Simulation summary

* bare Mo(110) slab, trimethylaluminium adsorbed, supercell area of 1.12 nm²: RPBE//r2SCAN+rVV10 (remark: not checked against measurements; a lower, reacted state exists) molecular E_ads, negative for exothermic adsorption -0.56 eV
* an isolated pair of neutral Nb and W atoms, lowest electronic state found, spin-unrestricted: scalar-relativistic r2SCAN ⟨S^2⟩ at 0.8 Å separation 0.76, ⟨S^2⟩ at 0.9 Å separation 0.75, ⟨S^2⟩ at 1 Å separation 0.75, ⟨S^2⟩ at 1.1 Å separation 0.75, ⟨S^2⟩ at 1.2 Å separation 0.75, ⟨S^2⟩ at 1.3 Å separation 0.75
* gas-phase dissociation TiCpBr3 → TiBr3 + Cp: B2GP-PLYP-D3(BJ)//ωB97X-D3(BJ) (remark: not checked against measurements) bond dissociation energy at 0 K 3.65 eV
* L12 Ir3Sc, r²SCAN geometry: r2SCAN + Boltzmann transport with a constant mean free path (remark: this method missed its lab check) ordinary Hall effect (OHE) coefficient at 295 K (weak field, negative for electrons) 0.509 ×10⁻¹⁰ m³/C
* Na on W's site in amorphous W2C, mean over sites: r2SCAN (remark: a learned potential made the glass) Q_B(Na) 0.77 e, Bader volume of Na 6.5 Å3, Na magnetic moment 0.0 μB, d_NN of Na 2.33 Å
* the reaction Si(CH3)2* → SiCH3* + CH3* on Ir(111): optB88-vdW//rev-vdW-DF2 (remark: the same calculation in rev-vdW-DF2 missed its lab check) transition-state energy relative to the adsorbed reactant 0.31 eV
* the coincidence interface of Cu(111) with O-terminated α-Al2O3(0001), matched at 13:4 surface cells, rotated by 13.9°, Al2O3 strained by -4.2% and -4.2%: r2SCAN (remark: an idealized interface; the partner is strained, as a thick film wouldn't be) shortest Cu-Al distance across the interface 2.83 Å, shortest Cu-O distance across the interface 1.97 Å
* bare W(110) slab, reaction [C4H11O3P]* + Ru(tmm)(CO)3 → [C4H11O3P]Ru(tmm)(CO)2* + CO (Ru(tmm)(CO)3 = tricarbonyl(trimethylenemethane)ruthenium) at a full inhibitor layer of butylphosphonic acid (bound by BuPO3H2 → PC4H10O3* + ½ H2; 5.4 per nm²), supercell area of 1.48 nm²: rev-vdW-DF2//r2SCAN+rVV10 (remark: not checked against measurements; from a constrained structure, not a true saddle) transition-state level, with the zero of energy at the separated reactants 6.47 eV, barrier height measured from the adsorbed state 6.84 eV
* the gas-phase dissociative ionization e⁻ + GeOI2 → GeOI⁺ (rearranged) + I + 2 e⁻: B2GP-PLYP-D3(BJ)//ωB97X-D3(BJ) (remark: not checked against measurements) minimum energy thermochemically required for the reaction at 0 K 10.33 eV
* extra Na atom in amorphous sp²-bonded BN, charge q = +1, average of all cells: r2SCAN (remark: not checked against measurements; the glass is a bond-switching model) migration energy barrier to a distance of 10 Å, referenced to the lowest site 1.61 eV
* amorphous InGaZnO4, In atom (bonded to 5 O; to 6 O without the defect; 2.56 Å from the defect) at an O vacancy holding two H (charge 0; as two H on metals; the missing O was bonded to 3 In and 1 Ga; nearest metals Ga at 1.7 Å, In at 2.1 Å, In at 2.3 Å, In at 2.6 Å and Zn at 3.4 Å): r2SCAN (remark: such values missed their lab check, which had only other elements; a learned potential made the glass) ¹¹⁵In quadrupole coupling C_Q (eQV_zz/h) 144 MHz, quadrupolar asymmetry 0.81
* single In atom on suspended single-layer 1H-TaS2 with one V_S in the top face, where the adatom comes to rest after approaching the upper face: rev-vdW-DF2 Q_B(In) 0.63 e, Hirshfeld moment on In 0.00 μB, net spin magnetization 0 μB, shortest In–S interatomic distance 2.97 Å, shortest In–Ta interatomic distance 3.73 Å